Simulation summary

Task: estimate the mBEEF result for CuPdZnGa in F-43m.
Answer: volume per atom 13.4 Å^3/atom

Task: estimate the GGA-PBEsol result for Ti2CN4 in P-3m1.
Answer: volume per atom 10.3 Å^3/atom

Task: estimate the r²SCAN result for Zr2AuCu in I4/mmm.
Answer: volume per atom 18.3 Å^3/atom

Task: estimate the GGA-PBEsol result for Ba4Sr2Te5S in Cm.
Answer: volume per atom 38.0 Å^3/atom